According to HSEsol, Ag3VO4 (silver vanadium oxide) in P2_12_12_1, No. 19 has a calculated E_gap of 2.12 eV. At the HSE level, Cs2HgS2 in I4/mmm shows a calculated E_gap of 3.11 eV.